| crystal | symmetry | method | tensile modulus [GPa] |
|---|---|---|---|
| BaMn4Cl12 | Im-3 | r²SCAN+U+rVV10 | 46 |
| TlPdF6 | P-1 | r²SCAN+rVV10 | 47 |